When Tc incorporated on the Ge sublattice (Tc_Ge) in rutile GeO2 (charge +1, spin 1, about C2h symmetry) is calculated with HSE06 (remark: the ground state is unsure), the total spin population on the Ge atoms is 0.06 electrons, the total spin population on the O atoms is 0.37 electrons and the total spin population on the Tc atoms is 1.57 electrons.
When interstitial Ti (Ti_i) in diamond-cubic Ge (space group No. 227) (at the measured lattice, charge +2, spin 1, about C3v symmetry) is calculated with HSE06, the total spin population on the Ge atoms is 0.50 electrons and the total spin population on the Ti atoms is 1.50 electrons.
When a Ge–Sr defect pair (Ge_Zr–Sr_Zr) in monoclinic O2Zr (space group No. 14) (charge -1, spin 1/2, about C1 symmetry) is calculated with HSE06 (remark: this charge is never the stable one), the total spin population on the Ge atoms is -0.01 electrons, the total spin population on the O atoms is 1.02 electrons, the total spin population on the Sr atoms is 0.01 electrons and the total spin population on the Zr atoms is -0.03 electrons.
We ran PBEsol on HSE06 geometries on Hg on Si's site in zinc-blende SiGe (space group F-43m) (an ordered alloy, charge +1, spin 3/2, about Td symmetry) (remark: the ground state is unsure; probably depends on the cell's size; sensitive to the k-mesh) and found that its total spin population on the Ge atoms is 1.68 electrons, its total spin population on the Hg atoms is 0.24 electrons and its total spin population on the Si atoms is 1.08 electrons.